Simulation summary

| compound | space group | system | theory | remark | result | measured |
|---|---|---|---|---|---|---|
| delafossite CuRhO2 | R-3m | +0.8% uniaxial strain along [1-100] | GGA-PBEsol | doubtful | reciprocal of the direction-averaged inverse hole effective mass 1.923 mₑ | - |
| monoclinic SiGe5N8 | Pm | applied [010]–[001] shear of +0.75% | GGA-PBEsol | doubtful | reciprocal of the direction-averaged inverse hole effective mass 5.858 mₑ | - |
| orthorhombic GeSi3 | Pmn21 | ε_biax = -1.5% in the (001) plane | GFN1-xTB (tight binding) | doubtful: the gap is so narrow that the bands may be inverted | reciprocal of the direction-averaged inverse hole effective mass 0.258 mₑ | - |
| orthorhombic AlB3N3P | Pmm2 | - | r2SCAN+D3(BJ) | doubtful | reciprocal of the direction-averaged inverse hole effective mass 0.437 mₑ | - |
| monoclinic Y4AsO4Cl | P2/m | -0.5% [010] uniaxial strain | r²SCAN | doubtful | reciprocal of the direction-averaged inverse hole effective mass 0.701 mₑ | - |
| monoclinic indium aluminum antimonide InAlSb2 | Cm | +1% [001] uniaxial strain | GGA-PBE | - | reciprocal of the direction-averaged inverse hole effective mass 0.100 mₑ | - |
| alpha-NaS | - | -3% [1-100] uniaxial strain | PBE+D4 | - | reciprocal of the direction-averaged inverse hole effective mass 1.044 mₑ | - |
| zinc-blende GaP | F-43m | -1% biaxial strain in the (110) plane | GGA-PBEsol | - | reciprocal of the direction-averaged inverse hole effective mass 0.213 mₑ; ΔE vs. the undeformed cell 2.540 meV/atom; mean biaxial stress (tension positive) -1.909 GPa | unstrained GaP (cubic, F-43m): hole mass = 0.6 m_e |
| rhombohedral magnesium zinc oxide MgZnO2 | R-3m | - | r²SCAN | - | reciprocal of the direction-averaged inverse hole effective mass 1.190 mₑ | - |
| tetragonal zinc tin oxide ZnSnO2 | P4mm | - | vdW-DF-cx | - | reciprocal of the direction-averaged inverse hole effective mass 1.107 mₑ | - |
| orthorhombic bismuth iron aluminum oxide Bi2FeAlO6 | Pmm2 | ε_biax = +1% in the (001) plane | r2SCAN+rVV10 | not the ground state; doubtful | reciprocal of the direction-averaged inverse hole effective mass 2.834 mₑ | - |
| tetragonal lead titanium tin oxide PbTi2SnO6 | P4mm | ε_biax = -1.5% in the (110) plane | GGA-PBEsol | - | reciprocal of the direction-averaged inverse hole effective mass 0.430 mₑ; ΔE vs. the undeformed cell 2.877 meV/atom; mean biaxial stress (tension positive) -2.194 GPa | - |
| cubic LiBaLaTeO6 | F-43m | - | r²SCAN | doubtful | reciprocal of the direction-averaged inverse hole effective mass 1.309 mₑ | - |
| rhombohedral calcium aluminum tin oxide CaAl2SnO6 | R32 | under an applied pressure of 10 GPa | r²SCAN | doubtful | reciprocal of the direction-averaged inverse hole effective mass 1.872 mₑ | - |
| tin cadmium telluride SnCdTe2 | - | 2D sheet | rSCAN | - | reciprocal of the direction-averaged inverse hole effective mass 0.772 mₑ | - |
| tetragonal potassium tantalum niobium oxide K2TaNbO6 | P4/mmm | applied [110]–[001] shear of +4.5% | GGA-PBE | doubtful | reciprocal of the direction-averaged inverse hole effective mass 1.484 mₑ | - |
| Pb2ScTaO6 | Pmm2 | - | GGA-PBE | doubtful | reciprocal of the direction-averaged inverse hole effective mass 0.577 mₑ | - |
| tetragonal lead zirconium titanium oxide Pb2ZrTiO6 | P4mm | -3% [110] uniaxial strain | GGA-PBEsol | doubtful: it relaxed to a cell whose proportions differ from the given one's by over 8% | reciprocal of the direction-averaged inverse hole effective mass 0.497 mₑ; ΔE vs. the undeformed cell 6.273 meV/atom; uniaxial stress (tension positive) -4.767 GPa | - |
| trigonal lanthanum aluminum oxide La5AlO9 | P3m1 | - | GGA-PBE | doubtful | reciprocal of the direction-averaged inverse hole effective mass 8.210 mₑ | - |
| Ba4HfZrTi2O12 | Amm2 | - | GGA-PBE | doubtful | reciprocal of the direction-averaged inverse hole effective mass 1.324 mₑ | - |
| orthorhombic lead zirconium fluoride Pb3ZrF10 | Pmmm | - | GGA-PBE | doubtful | reciprocal of the direction-averaged inverse hole effective mass 1.855 mₑ | - |
| monoclinic yttrium copper selenide YCuSe2 | P21/c | ε_biax = +1.5% in the (100) plane | GGA-PBEsol | - | reciprocal of the direction-averaged inverse hole effective mass 0.283 mₑ; ΔE vs. the undeformed cell 3.524 meV/atom; mean biaxial stress (tension positive) 1.860 GPa | - |
| Al4Ga3As7 | R3m | - | LDA | - | reciprocal of the direction-averaged inverse hole effective mass 0.122 mₑ | - |
| zincblende SiGe | F-43m | - | WC | - | reciprocal of the direction-averaged inverse hole effective mass 0.143 mₑ | - |